First-principles data

compound; symmetry; case; method; magnetic moment [μB/atom]
MoSrF6; P312; -; BLYP; 0.25
Cs2VI3F; Immm; -; HISS; 0.43
HfCuNiAl; F-43m; on the lattice of HfPdNiAl; TPSS; 0.00
VInAsF6; P3; -; optB88-vdW+U; 0.33